ωB97M-V//ωB97X-D3(BJ) predicts that gaseous AlMe(SiMe3) (name: methyl(trimethylsilyl)aluminium) has an Al 3p character of the excess-electron orbital in the relaxed anion of 47 %, an Al 3s character of the excess-electron orbital in the relaxed anion of 26 %, a Si 3p character of the excess-electron orbital in the relaxed anion of 6 %, a C 2p character of the excess-electron orbital in the relaxed anion of 6 %, a H 1s character of the excess-electron orbital in the relaxed anion of 4 % and a proportion of the added electron's orbital lying outside the occupied shells of the free atoms at the optimized anion geometry of 6 %.
ωB97M-V//ωB97X-D3(BJ) predicts that gaseous AlEt2Cl (name: chlorodiethylaluminium) has an Al 3p character of the excess-electron orbital in the relaxed anion of 47 %, an Al 3s character of the excess-electron orbital in the relaxed anion of 20 %, a C 2p character of the excess-electron orbital in the relaxed anion of 7 %, a H 1s character of the excess-electron orbital in the relaxed anion of 5 %, a Cl 3p character of the excess-electron orbital in the relaxed anion of 5 % and a proportion of the added electron's orbital lying outside the occupied shells of the free atoms at the optimized anion geometry of 12 %.
ωB97M-V//ωB97X-D3(BJ) predicts that gaseous Al(AsH3) (name: (arsine)aluminium) has an Al 3p character of the excess-electron orbital in the relaxed anion of 80 %, a H 1s character of the excess-electron orbital in the relaxed anion of 10 %, an As 4p character of the excess-electron orbital in the relaxed anion of 6 % and an rms radius of the added electron's orbital at the anion equilibrium geometry of 2.6 angstrom.
ωB97M-V//ωB97X-D3(BJ) predicts that gaseous AlH2(vinyl) (name: dihydrido(vinyl)aluminium) has an Al 3p character of the excess-electron orbital in the relaxed anion of 72 %, an Al 3s character of the excess-electron orbital in the relaxed anion of 10 %, a C 2p character of the excess-electron orbital in the relaxed anion of 9 %, a proportion of the added electron's orbital lying outside the occupied shells of the free atoms at the optimized anion geometry of 4 % and an rms radius of the added electron's orbital at the anion equilibrium geometry of 2.4 angstrom.